Computed values

An O atom (bonded to 3 Ga; 3.49 Å from the defect) at interstitial H (charge +1; as a hydroxyl; nearest metals Ga at 2.5 Å, In at 2.8 Å, In at 2.9 Å, In at 3.0 Å and In at 3.0 Å) in low-density a-InGaZnO₄ (ρ = 4.75 g/cm³) was studied in LAK on r²SCAN geometries (remark: such values missed their lab check; a learned potential made the glass; includes a lasting rearrangement of the glass), where its quadrupole coupling C_Q of ¹⁷O equals 4.16 MHz.